Calculated properties

PBE+rVV10L predicts that NbWSi4 [Amm2] has a density of states within about 0.2 eV of the Fermi level of 0.562 states/eV per atom.